At the RPBE//rev-vdW-DF2 level, cyclo[C(CH2)CHCHCHCH](ads) + O(ads) → cyclo[C(CH)CHCHCHCH](ads) + OH(ads) on Ru(0001) (remark: not checked against measurements) shows a reaction energy relative to isolated adsorbed species, without coadsorbate interactions of 0.98 eV.

According to optB88-vdW//r2SCAN+rVV10, the reaction Ru(tmm)(CO)3 → C7H5O3Ru* + H* (by C-H scission; Ru(tmm)(CO)3 = tricarbonyl(trimethylenemethane)ruthenium) at a full inhibitor layer of acetic acid (bound by AcOH → C2H3O* + O* + ½ H2; 3.9 per nm²) on bare Mo(110) (1.54 nm² cell) (remark: not checked against measurements; the inhibitors move aside, over an unknown barrier) has a reaction energy before product desorption, relative to the separated reactants of -0.04 eV.